At the r2SCAN+rVV10 on r2SCAN geometries level, the recoil ejection of Cl from the surface of Cl-passivated Si(111) (one Cl per top-layer Si) (kick 25° from the outward normal at a random open azimuth to the Cl atom, which has 1 Cl-Si bond to the surface and is outermost, 1.15 nm² cell at 0 K) (remark: the same calculation in r2SCAN missed its lab check on differences between elements' cohesive energies) shows a rigid dissociation energy for loss of neutral Cl (no atoms relaxed) of 4.17 eV.